Task: estimate the PET-OMat-S (machine-learned potential) result for Mn$_{2}$PbCl$_{6}$ in P$\bar{3}$1m, #162.
Answer: modulus of rigidity (Hill average) 12.56 GPa, Young's modulus (Voigt–Reuss–Hill average) 33.58 GPa, second-order elastic constant C$_{11}$ 54.98 GPa, second-order elastic constant C$_{12}$ 28.56 GPa, second-order elastic constant C$_{13}$ 25.82 GPa and second-order elastic constant C$_{33}$ 41.86 GPa

Q: What does GGA-PBEsol give for a neutral Zr vacancy (site 1 of 2) in Zr2Nb2WC5 in Cm (30-atom cell)?
A: The electronic density of states near the Fermi level (within about 0.4 eV) is 0.293 states/eV per atom.